S-phase Al2CuMg (r2SCAN structure, axes a < c < b) was studied in HSE, where its ballistic conductance per area (across the (111) plane) equals 0.651 ×10¹⁵ S/m². cubic HgTl (space group Pm-3m) (r2SCAN structure) was studied in r²SCAN, where its ballistic conductance per area (across the (001) plane) equals 0.807 ×10¹⁵ S/m², its ballistic conductance per area (across the (110) plane) equals 0.843 ×10¹⁵ S/m² and its ballistic conductance per area (across the (111) plane) equals 0.843 ×10¹⁵ S/m². tetragonal Mg2Ir5AlB2 (space group P4/mbm) (r2SCAN structure) was studied in r²SCAN, where its ballistic conductance per area (across the (001) plane) equals 0.645 ×10¹⁵ S/m², its ballistic conductance per area (across the (100) plane) equals 0.375 ×10¹⁵ S/m², its ballistic conductance per area (across the (110) plane) equals 0.358 ×10¹⁵ S/m², its ballistic conductance per area (across the (101) plane) equals 0.628 ×10¹⁵ S/m² and its ballistic conductance per area (across the (111) plane) equals 0.616 ×10¹⁵ S/m². Within r²SCAN, orthorhombic Ca3Al2Ge2 (space group Immm) (r2SCAN structure, axes a < b < c) is found to have a ballistic conductance per area (across the (111) plane) of 0.250 ×10¹⁵ S/m². Within r2SCAN+SOC, tetragonal Ta2Se (space group P4/nmm) (r2SCAN structure) (remark: without dispersion, so weakly bound layers or chains may lie too far apart) is found to have a ballistic conductance per area (across the (001) plane) of 0.161 ×10¹⁵ S/m², a ballistic conductance per area (across the (100) plane) of 0.317 ×10¹⁵ S/m², a ballistic conductance per area (across the (110) plane) of 0.305 ×10¹⁵ S/m², a ballistic conductance per area (across the (101) plane) of 0.308 ×10¹⁵ S/m² and a ballistic conductance per area (across the (111) plane) of 0.302 ×10¹⁵ S/m². tetragonal Lu2MgGe2 (space group P4/mbm) (r2SCAN structure) was studied in GGA-PBEsol, where its ballistic conductance per area (across the (001) plane) equals 0.318 ×10¹⁵ S/m², its ballistic conductance per area (across the (100) plane) equals 0.214 ×10¹⁵ S/m², its ballistic conductance per area (across the (110) plane) equals 0.205 ×10¹⁵ S/m², its ballistic conductance per area (across the (101) plane) equals 0.303 ×10¹⁵ S/m² and its ballistic conductance per area (across the (111) plane) equals 0.290 ×10¹⁵ S/m². Within LAK, cubic BaIrP (space group P2_13) (r2SCAN structure) is found to have a ballistic conductance per area (across the (001) plane) of 0.189 ×10¹⁵ S/m², a ballistic conductance per area (across the (110) plane) of 0.195 ×10¹⁵ S/m² and a ballistic conductance per area (across the (111) plane) of 0.204 ×10¹⁵ S/m². Lu6Ni2Sn (space group Immm) (r2SCAN structure, axes a < b < c) was studied in r²SCAN, where its ballistic conductance per area (across the (111) plane) equals 0.175 ×10¹⁵ S/m². Within r2SCAN+SOC, BaPd2P2 (space group P4/mmm) (r2SCAN structure) is found to have a ballistic conductance per area (across the (001) plane) of 0.249 ×10¹⁵ S/m², a ballistic conductance per area (across the (100) plane) of 0.330 ×10¹⁵ S/m², a ballistic conductance per area (across the (110) plane) of 0.400 ×10¹⁵ S/m², a ballistic conductance per area (across the (101) plane) of 0.333 ×10¹⁵ S/m² and a ballistic conductance per area (across the (111) plane) of 0.377 ×10¹⁵ S/m². hexagonal Nb5Ga4 (space group P6_3/mcm) (r2SCAN structure) was studied in GGA-PBEsol, where its ballistic conductance per area (across the (0001) plane) equals 0.327 ×10¹⁵ S/m², its ballistic conductance per area (across the (10-10) plane) equals 0.282 ×10¹⁵ S/m², its ballistic conductance per area (across the (11-20) plane) equals 0.283 ×10¹⁵ S/m² and its ballistic conductance per area (across the (10-11) plane) equals 0.320 ×10¹⁵ S/m². Within LAK, orthorhombic ZrPdSi (space group Pnma) (r2SCAN structure, axes b < a < c) (remark: its Fermi surface is small, so slight doping could change this greatly) is found to have a ballistic conductance per area (across the (001) plane) of 0.0435 ×10¹⁵ S/m², a ballistic conductance per area (across the (100) plane) of 0.0450 ×10¹⁵ S/m², a ballistic conductance per area (across the (010) plane) of 0.0571 ×10¹⁵ S/m², a ballistic conductance per area (across the (110) plane) of 0.0558 ×10¹⁵ S/m², a ballistic conductance per area (across the (101) plane) of 0.0437 ×10¹⁵ S/m² and a ballistic conductance per area (across the (011) plane) of 0.0543 ×10¹⁵ S/m². cubic YHg (space group Pm-3m) (r2SCAN structure) was studied in HSE, where its ballistic conductance per area (across the (001) plane) equals 0.528 ×10¹⁵ S/m², its ballistic conductance per area (across the (110) plane) equals 0.612 ×10¹⁵ S/m² and its ballistic conductance per area (across the (111) plane) equals 0.642 ×10¹⁵ S/m². tetragonal LuZn12 (space group I4/mmm) (r2SCAN structure) was studied in r2SCAN+SOC, where its ballistic conductance per area (across the (001) plane) equals 0.598 ×10¹⁵ S/m², its ballistic conductance per area (across the (100) plane) equals 0.393 ×10¹⁵ S/m², its ballistic conductance per area (across the (110) plane) equals 0.412 ×10¹⁵ S/m², its ballistic conductance per area (across the (101) plane) equals 0.556 ×10¹⁵ S/m² and its ballistic conductance per area (across the (111) plane) equals 0.529 ×10¹⁵ S/m². cubic CaCu4In (space group F-43m) was studied in LAK (remark: not checked against measurements), where its ballistic conductance per area (across the (001) plane) equals 0.592 ×10¹⁵ S/m², its ballistic conductance per area (across the (110) plane) equals 0.646 ×10¹⁵ S/m², its ballistic conductance per area (across the (111) plane) equals 0.639 ×10¹⁵ S/m² and its ballistic conductance per area (mean over all planes) equals 0.629 ×10¹⁵ S/m². orthorhombic Pd2Ga (space group Pnma) (r2SCAN structure, axes b < a < c) was studied in r2SCAN+SOC, where its ballistic conductance per area (across the (001) plane) equals 0.627 ×10¹⁵ S/m², its ballistic conductance per area (across the (100) plane) equals 0.416 ×10¹⁵ S/m², its ballistic conductance per area (across the (010) plane) equals 0.602 ×10¹⁵ S/m², its ballistic conductance per area (across the (110) plane) equals 0.551 ×10¹⁵ S/m², its ballistic conductance per area (across the (101) plane) equals 0.503 ×10¹⁵ S/m² and its ballistic conductance per area (across the (011) plane) equals 0.639 ×10¹⁵ S/m². Within r²SCAN, tetragonal LaAuSb2 (space group P4/nmm) (r2SCAN structure) (remark: without dispersion, so weakly bound layers or chains may lie too far apart) is found to have a ballistic conductance per area (across the (001) plane) of 0.0797 ×10¹⁵ S/m², a ballistic conductance per area (across the (100) plane) of 0.389 ×10¹⁵ S/m², a ballistic conductance per area (across the (110) plane) of 0.331 ×10¹⁵ S/m², a ballistic conductance per area (across the (101) plane) of 0.361 ×10¹⁵ S/m² and a ballistic conductance per area (across the (111) plane) of 0.318 ×10¹⁵ S/m².